Computed values

r²SCAN gives a silicon-for-carbon substitution in α-tantalum hemicarbide (P-3m1, #164) (on 1 of 9 sublattice sites) a density of states within about 0.4 eV of the Fermi level of 0.286 states/eV per atom.